Calculated properties

AgNi2GaF8 in Cmmm, #65, neutral V_F center (3-fold site), 24-atom host supercell; Hartree-Fock; net spin moment of the cell 7 μB; largest spin moment on one atom 1.912 μB